Computed values

Formula & Symmetry & Method & Remark & Complexity factor of the electrons in HSE06 & Electron mass in HSE06, in the lightest direction [mₑ] & Electron mass in HSE06, in the heaviest direction [mₑ] & Least vertical distance from the electrons' band to the next, near its edge, in HSE06 [eV] & Assured complexity factor of the electrons in HSE06 & Assured density-of-states mass of the electrons in HSE06 [mₑ] \\
\hline
pyrite-type SnN$_{2}$ & - & HSE06 & - & 7.3 & 0.69 & 0.69 & 1.67 & 7.3 & 2.57 \\
Ta$_{2}$SbO$_{6}$F & Imma & HSE06 & - & 1 & 0.47 & 0.76 & 0.73 & 1 & 0.61 \\
Ag$_{2}$BeSiS$_{4}$ & I$\bar{4}$ & HSE06 & - & 1 & 0.29 & 0.30 & 0.04 & 1 & 0.29 \\
molybdenum oxytrifluoride (MoOF$_{3}$) & Cmcm & HSE06 & without spin-orbit coupling & 11.6 & 0.21 & 10.08 & 0.31 & 5.8 & 1.56 \\
BaZnPF & P4/nmm & HSE06 & - & 1.8 & 0.18 & 2.02 & 0.96 & 1.8 & 0.39 \\
monoclinic Gd$_{2}$MoO$_{6}$ & - & HSE06 & without spin-orbit coupling & 1.1 & 4.88 & 30.86 & 0.00 & 0.5 & 4.86 \\
Y$_{3}$GaO$_{6}$ & Cmc2$_{1}$ & HSE06 & - & 1 & 0.46 & 0.49 & 0.93 & 1 & 0.47 \\
ZnIn$_{2}$GeP$_{4}$ & I$\bar{4}$2m & HSE06 & - & 2.1 & 0.21 & 0.26 & 0.45 & 0.9 & 0.14 \\
Ga$_{2}$Sn$_{2}$S$_{5}$ & Pna2$_{1}$ & HSE06 & - & 2.9 & 0.33 & 2.81 & 0.02 & 2.9 & 1.08 \\
tetraindium triselenide (In$_{4}$Se$_{3}$) & Pnnm & HSE06 & - & 1.5 & 0.15 & 0.17 & 0.16 & 1.5 & 0.21 \\
ZnGaON & Pmc21 & HSE06 & - & 1 & 0.21 & 0.22 & 2.75 & 1 & 0.21 \\
Cu2ZnSiSe2S2 & C2 & HSE06 & - & 0.9 & 0.20 & 0.23 & 0.59 & 0.9 & 0.20 \\
Ga$_{2}$GeTe & I$\bar{4}$2d & HSE06 & - & 0.9 & 0.07 & 0.07 & 0.01 & 0.9 & 0.06 \\
CuPt-ordered Ga$_{0.5}$Al$_{0.5}$As & - & HSE06 & - & 1 & 0.09 & 0.17 & 0.94 & 1 & 0.11 \\
indium(III) arsenide (InAs) & P4$_{2}$/mnm & HSE06 & - & 0.9 & 0.04 & 0.04 & 1.3 & 0.9 & 0.04 \\
Cd$_{2}$AuGaSe$_{4}$ & Cm & HSE06 & - & 1.2 & 0.05 & 0.31 & 1.59 & 1.2 & 0.11 \\